compound, space group, method, result
Sn2SrP2, "R-3m, no. 166", GGA-PBE, density 4.81 g/cm³; energy above competing phases -45 meV/atom; cohesive energy 3.52 eV/atom; states at Fermi level 0.028 per eV per atom
KO, "Cmce, no. 64", GGA-PBE, theoretical band gap 2.37 eV
TcSb, "P6_3/mmc, no. 194", r²SCAN, magnetic moment 0.00 μB per atom
OsFe5Ni2O12, "R32, no. 155", r2SCAN+U, formation energy -1.49 eV per atom